Within r2SCAN+U and HSE06, HfVO₄ (space group C2/m) is found to have a highest infrared-active longitudinal optical mode frequency of 1029 cm⁻¹. AlTaO4 (space group Pbcn) was studied in DFT (r2SCAN), where its highest infrared-active longitudinal optical mode frequency equals 867 cm⁻¹. Ca₆NiN₅ (space group P6₃/mcm) was studied in r2SCAN and HSE06, where its highest infrared-active longitudinal optical mode frequency equals 695 cm⁻¹. Within r2SCAN and r2SCAN+rVV10, AgAlSe2 (space group P-4m2) is found to have a highest infrared-active longitudinal optical mode frequency of 421 cm⁻¹. La₂SiO₄Te (space group Pbcm) was studied in DFT (r2SCAN), where its highest infrared-active longitudinal optical mode frequency equals 947 cm⁻¹. Within r2SCAN and r2SCAN+rVV10, NbOBr₃ (niobium oxytribromide) (space group P4̄2₁m) is found to have a highest infrared-active longitudinal optical mode frequency of 820 cm⁻¹. Within r2SCAN and r2SCAN+rVV10, Sr₃GaP₃ (space group Cmce) is found to have a highest infrared-active longitudinal optical mode frequency of 338 cm⁻¹. Within DFT (r2SCAN), TlZnAsO₄ (space group P2₁) is found to have a highest infrared-active longitudinal optical mode frequency of 881 cm⁻¹. Within DFT (r2SCAN), ordered Sr₀.₅Ca₀.₅MoO₄ (space group I4̄m2) is found to have a highest infrared-active longitudinal optical mode frequency of 946 cm⁻¹. Within r2SCAN and HSE06, MgRhF₆ (space group P312) is found to have a highest infrared-active longitudinal optical mode frequency of 684 cm⁻¹. Cu3TeS3F (space group R3m) was studied in DFT (r2SCAN), where its highest infrared-active longitudinal optical mode frequency equals 359 cm⁻¹. Gd₂CuO₄ (gadolinium cuprate) (space group Cmce) was studied in r2SCAN and HSE06, where its highest infrared-active longitudinal optical mode frequency equals 637 cm⁻¹. Within r2SCAN+U and HSE06, CsCoCl₃·2H₂O (space group Pcca) is found to have a highest infrared-active longitudinal optical mode frequency of 3549 cm⁻¹. half-Heusler TbPtSb was studied in DFT (r2SCAN), where its highest infrared-active longitudinal optical mode frequency equals 155 cm⁻¹. Within r2SCAN and r2SCAN+rVV10, Sr6N2Te3 (space group R-3c) is found to have a highest infrared-active longitudinal optical mode frequency of 463 cm⁻¹. BaCa₂In₆O₁₂ (space group P6̄) was studied in DFT (r2SCAN), where its highest infrared-active longitudinal optical mode frequency equals 618 cm⁻¹.